First-principles data

With r²SCAN, we obtain for a TlIn(11-20) slab in #166 (slab thickness = 5.2 Å) (remark: doubtful: it includes the strain energy of another functional's geometry) a surface energy of 0.4 J/m².
Calculations on a Ru4CoNiAl6(010) slab in #65 (slab thickness = 18.5 Å) with GGA-PBEsol yield a surface energy of 2.5 J/m².
Calculations on an ordered Ta0.5Nb0.5P2(010) slab in #8 (slab thickness = 6.6 Å) with GGA-PBE yield a surface energy of 1.8 J/m².
Calculations on a tetragonal zirconium(IV) oxide(100) slab (slab thickness = 9.0 Å) with rigid-ion Morse (force field) (remark: doubtful) yield a surface energy of 2.5 J/m². Experiment gives ZrO2 (tetragonal, P42/nmc) a mean surface energy of 0.9 J/m² (nanostructure, surface enthalpy, nanocrystalline samples, area from XRD crystallite size, oxide melt solution calorimetry).
Calculations on a tetragonal silicon(IV) sulfide(110) slab (slab thickness = 12.0 Å) with GGA-PBEsol (remark: doubtful: it includes the strain energy of another functional's geometry) yield a surface energy of 0.8 J/m².
Calculations on a CoCuGeSi(010) slab in #26 (slab thickness = 17.2 Å) with PET-OMat-S (machine-learned potential) yield a surface energy of 1.3 J/m².
With GGA-PBEsol, we obtain for a RuCoAl2(110) slab in #123 (slab thickness = 6.2 Å) a surface energy of 2.5 J/m².
Calculations on the (100) surface of CoNiSi4 in C2/m (6.2 Å film) with GGA-PBEsol yield a surface energy of 1.5 J/m².
With PBE+D3(BJ), we obtain for the (110) surface of GaP (gallium monophosphide) (slab thickness = 17.3 Å) (remark: doubtful: it includes the strain energy of another functional's geometry) a surface energy of 1.0 J/m². In the lab, it shows a surface energy of 0.94 J/m² ((110) face, fracture energy, fracture experiments).
Calculations on a t-platinum dibismuthide(10-10) slab (slab thickness = 5.8 Å) with r2SCAN+SOC (remark: doubtful: it includes the strain energy of another functional's geometry) yield a surface energy of 0.7 J/m².
Calculations on the (11-20) surface of Li2HfF6 in P-31m (5.0 Å film) with SevenNet-l3i5 (machine-learned potential) yield a surface energy of 0.5 J/m².
Calculations on a L10 NiFe(101) slab (slab thickness = 6.2 Å) with MACE-MPA-0 (machine-learned potential) yield a surface energy of 2.1 J/m².